Computed values

Crystal  Space group  Functional  Volume [Å³ per atom]
CoRuP2  P21/m  DFT (PBEsol)  12.3
Ti3S4Te2  C2/m, monoclinic  DFT-LDA  21.0